Computed values

* hexagonal SrGa5 (space group No. 191): MACE-MPA-0 (machine-learned potential) G_VRH 10.24 GPa, polycrystalline Young's modulus (Hill) 28.23 GPa, C11 73.32 GPa, C12 50.02 GPa, C13 15.31 GPa, C33 55.42 GPa
* HfZr2NbN4 (space group I4/mmm): PET-OMat-S (machine-learned potential) G_VRH 119.2 GPa, polycrystalline Young's modulus (Hill) 309.3 GPa, C11 514.8 GPa, C12 128.1 GPa, C13 115.0 GPa, C33 541.2 GPa